Task: estimate the r2SCAN result for SrRh2Ga2 in P4/nmm.
Answer: optical dielectric constant (real part, 633 nm) -7.4 and ε″(633 nm) 18

Q: What does r2SCAN give for Ti₆TaIr₅ in Immm?
A: The optical dielectric constant (real part, 633 nm) is -0.65 and the ε″(633 nm) is 35.

Q: What does r2SCAN give for YRhAs in P-62m?
A: The optical dielectric constant (real part, 633 nm) is 6.5 and the ε″(633 nm) is 14.

Q: What does r2SCAN give for YScInGa in F-43m?
A: The optical dielectric constant (real part, 633 nm) is -0.94 and the ε″(633 nm) is 26.

Task: estimate the r2SCAN result for Mg2Pd2Pt4P in I4/mmm.
Answer: optical dielectric constant (real part, 633 nm) -5.3 and ε″(633 nm) 18

Q: What does r²SCAN+rVV10 give for BaPtSb₂ in Cmcm?
A: The optical dielectric constant (real part, 633 nm) is 1.2 and the ε″(633 nm) is 15.

Q: What does r2SCAN give for KCuCoSe₃ in P2₁/m?
A: The optical dielectric constant (real part, 633 nm) is 7.6 and the ε″(633 nm) is 12.

Q: What does r2SCAN give for Nb₂NiSi₂ in Immm?
A: The optical dielectric constant (real part, 633 nm) is 3.5 and the ε″(633 nm) is 19.